First-principles data

crystal, space group, system, functional, remark, effective mass of electrons [m_0], measured
CuAlTeSe, Cc, -, r²SCAN+rVV10, -, 0.15, -
Hf(CN2)2, Pbcn, -, "r²SCAN, without spin-orbit coupling, over all directions", -, 1.11, -
CaSn4Te5, I4/mmm, -, "r²SCAN, over all directions", -, 0.19, -
Mg2CdO3, Cmc2_1, -, "HSE06 with spin-orbit coupling where it matters, over all directions", -, 0.35, -
Bi12SiO20, I23, -, "HSE06 with spin-orbit coupling where it matters, over all directions", -, 0.94, electron mass 14 m_e (photocarrier kinetic response)
Na2AgSb, Cmcm, -, r²SCAN+rVV10, -, 0.40, -
In2MoO6, P42/mnm, -, "HSE06 with spin-orbit coupling where it matters, over all directions", -, 0.67, -
SrHf(BO3)2, R-3, -, r²SCAN+rVV10, -, 1.48, -
RbCd(NO3)Cl2, P6_3/mmc, -, r²SCAN+rVV10, -, 1.98, -
Mg2SnGeP4, I-4, carriers: electrons, HSE06 with spin-orbit coupling where it matters, -, 0.43, -
CaRh2O4, Pnma, -, "HSE06 with spin-orbit coupling where it matters, over all directions", -, 1.11, -
PrBi7Ti6O24, P1, -, "HSE06 with spin-orbit coupling where it matters, over all directions", without spin-orbit coupling, 1.30, -